Ta₅Nb (space group P2/m, no. 10) by DFT-PBE => density of states within about 0.4 eV of the Fermi energy 1.294 states/eV per atom
Pd (space group Fm-3m), (110) surface, 9.6 Å film by DFT-r2SCAN (remark: doubtful: it includes the strain energy of another functional's geometry) => surface energy per unit area 1.8 J/m2 [observed: Pd (fcc, Fm-3m): mean surface energy 2.1 J/m²]
K (space group Im-3m) by DFT (LDA) => density of states within about 0.4 eV of the Fermi energy 0.728 states/eV per atom
ordered Na₀.₅Li₀.₅Ga₄ (space group C2/m, no. 12), (010) facet, 4.2 Å film by PET-OMat-S (machine-learned potential) => surface energy per unit area 0.5 J/m2
ZrTiO4 (space group Pmc21), (110) surface, 10.7 Å film by DFT-PBE (remark: doubtful: it includes the strain energy of another functional's geometry) => surface energy per unit area 0.4 J/m2
SrCo₂P₂ (space group I4/mmm, no. 139), Sb substituting for P, 25% Sb by DFT-PBE => density of states within about 0.4 eV of the Fermi energy 0.715 states/eV per atom, spin polarisation in the vicinity of the Fermi level 15.74 %, total spin moment ms of the cell 1.727 μ_B, largest local magnetic moment (spin contribution) 0.415 μ_B
1T-PtSSe, freestanding sheet, 3 layers by rev-vdW-DF2 => energy of cleavage 0.5 J/m2
CuSe₂ (space group Pnnm, no. 58), (010) facet, 15.3 Å film by PBE+D3(BJ) (remark: doubtful: it includes the strain energy of another functional's geometry) => surface energy per unit area 0.5 J/m2
Cd3STe2 (space group Cm) by DFT-r2SCAN => ΔHf -0.6 eV per atom
ordered Hf₀.₅Ti₀.₅Si₂ (space group F222, no. 22) by rev-vdW-DF2 (remark: doubtful: it includes the strain energy of another functional's geometry) => ΔHf -0.5 eV per atom
SnGeSi2O8 (space group C2) by RPBE (remark: doubtful: it includes the strain energy of another functional's geometry) => ΔH_mix relative to GeSiO₄ (C2221) and SnSiO₄ (C2221) 1.857 meV per atom
alpha-AgF2 (space group Pbca), sheet, 1 layer by PET-MAD-S 1.6 (machine-learned potential) (remark: doubtful: it includes the strain energy of another functional's geometry) => ΔHf -1.2 eV per atom
LiNb₂O₅ (space group Pmmn, no. 59) by MACE-MPA-0 (machine-learned potential) => V/N 13 Å^3/atom
HfTi3N4 (space group C2/m), neutral Hf-on-Ti antisite (site 1 of 2), 32-atom cell by DFT-PBEsol => density of states within about 0.4 eV of the Fermi energy 0.388 states/eV per atom
Sc₂InAlN₄ (space group Pmm2, no. 25) by DFT-r2SCAN => effective mass of electrons 0.56 mₑ
wurtzite ZnO, (101̄0) facet, 11.2 Å film by DFT-PBE (remark: doubtful: it includes the strain energy of another functional's geometry) => surface energy per unit area 0.9 J/m2